Cs2In3 intermetallic (I4/mmm) (crystal structure from r2SCAN) was studied in r2SCAN + Boltzmann transport with a constant relaxation time (remark: this method missed its lab check on Hall coefficients for a constant mean free path; its Fermi surface is small, so slight doping could change this greatly; it has a gap, or nearly one, in some functional, so may be no metal; the mean Hall coefficient's sign depends on the scattering that is assumed; may not be converged; so anisotropic that a polycrystal's value can lie far from the mean), where its low-field ordinary Hall constant at 295 K for a field applied along the a direction (positive if hole-like) equals 133 ×10⁻¹⁰ m³/C, its weak-field ordinary Hall constant at 295 K for a c-axis field (positive if hole-like) equals -2340 ×10⁻¹⁰ m³/C and its ordinary Hall coefficient R0 in the weak-field limit at 295 K, averaged over directions (negative for electron-like carriers) equals -690 ×10⁻¹⁰ m³/C.
Within r2SCAN + spin-orbit coupling + Boltzmann transport with a constant relaxation time, Rh3InPbS2 (rhodium indium lead sulfide) (R-3m) (crystal structure from r2SCAN) (remark: the same calculation in r2SCAN missed its lab check on Hall coefficients for a constant mean free path; a component's sign depends on the scattering that is assumed; so anisotropic that a polycrystal's value can lie far from the mean) is found to have a low-field ordinary Hall constant at 295 K for a field applied along the a direction (positive if hole-like) of 43.2 ×10⁻¹⁰ m³/C, a weak-field ordinary Hall constant at 295 K for a c-axis field (positive if hole-like) of 18.1 ×10⁻¹⁰ m³/C and an ordinary Hall coefficient R0 in the weak-field limit at 295 K, averaged over directions (negative for electron-like carriers) of 34.8 ×10⁻¹⁰ m³/C.
Sc3RuC4 (C2/m) (r2SCAN structure, axes b < c < a) was studied in r2SCAN + Boltzmann transport with a constant mean free path (remark: this method missed its lab check; the mean Hall coefficient's sign depends on the scattering that is assumed; the bands' parts of the mean Hall coefficient nearly cancel, so unequal scattering could change even its sign; so anisotropic that a polycrystal's value can lie far from the mean), where its ordinary Hall coefficient R0 in the weak-field limit at 295 K, averaged over directions (negative for electron-like carriers) equals -1.32 ×10⁻¹⁰ m³/C.
Within HSE06 + Boltzmann transport with a constant mean free path, La2Al2I (lanthanum aluminum iodide) (P6_3/mmc) (crystal structure from r2SCAN) (remark: the same calculation in r2SCAN missed its lab check; without dispersion, so weakly bound layers or chains may lie too far apart; the mean Hall coefficient's sign depends on the scattering that is assumed; so anisotropic that a polycrystal's value can lie far from the mean) is found to have a low-field ordinary Hall constant at 295 K for a field applied along the a direction (positive if hole-like) of 2.01 ×10⁻¹⁰ m³/C, a weak-field ordinary Hall constant at 295 K for a c-axis field (positive if hole-like) of -3.01 ×10⁻¹⁰ m³/C and an ordinary Hall coefficient R0 in the weak-field limit at 295 K, averaged over directions (negative for electron-like carriers) of 0.337 ×10⁻¹⁰ m³/C.
Within LAK + Boltzmann transport with a constant mean free path, ordered PtCd0.5Zn0.5 (P4/mmm) (crystal structure from r2SCAN) (remark: the same calculation in r2SCAN missed its lab check) is found to have a low-field ordinary Hall constant at 295 K for a field applied along the a direction (positive if hole-like) of 0.182 ×10⁻¹⁰ m³/C, a weak-field ordinary Hall constant at 295 K for a c-axis field (positive if hole-like) of 3.93 ×10⁻¹⁰ m³/C and an ordinary Hall coefficient R0 in the weak-field limit at 295 K, averaged over directions (negative for electron-like carriers) of 1.43 ×10⁻¹⁰ m³/C.
Within PBEsol + Boltzmann transport with a constant mean free path, InTaS2 (indium tantalum sulfide) (P-6m2) (crystal structure from r2SCAN) (remark: the same calculation in r2SCAN missed its lab check; a component's sign depends on the scattering that is assumed; so anisotropic that a polycrystal's value can lie far from the mean) is found to have a low-field ordinary Hall constant at 295 K for a field applied along the a direction (positive if hole-like) of 5.80 ×10⁻¹⁰ m³/C, a weak-field ordinary Hall constant at 295 K for a c-axis field (positive if hole-like) of 1.24 ×10⁻¹⁰ m³/C and an ordinary Hall coefficient R0 in the weak-field limit at 295 K, averaged over directions (negative for electron-like carriers) of 4.28 ×10⁻¹⁰ m³/C.
ScRhGe (Pnma) (r2SCAN structure, axes b < a < c) was studied in PBEsol + Boltzmann transport with a constant mean free path (remark: the same calculation in r2SCAN missed its lab check; the mean Hall coefficient's sign depends on the scattering that is assumed), where its low-field ordinary Hall constant at 295 K for a field applied along the a direction (positive if hole-like) equals 3.84 ×10⁻¹⁰ m³/C, its weak-field ordinary Hall coefficient at 295 K with the magnetic field along the b axis equals 2.35 ×10⁻¹⁰ m³/C, its weak-field ordinary Hall constant at 295 K for a c-axis field (positive if hole-like) equals -6.24 ×10⁻¹⁰ m³/C and its ordinary Hall coefficient R0 in the weak-field limit at 295 K, averaged over directions (negative for electron-like carriers) equals -0.018 ×10⁻¹⁰ m³/C.
Within r2SCAN + Boltzmann transport with a constant mean free path, Na3Pt4Ge4 (sodium platinum germanide) (I-43m) (crystal structure from r2SCAN) (remark: this method missed its lab check) is found to have an ordinary Hall coefficient R0 in the weak-field limit at 295 K (negative for electron-like carriers) of 2.34 ×10⁻¹⁰ m³/C.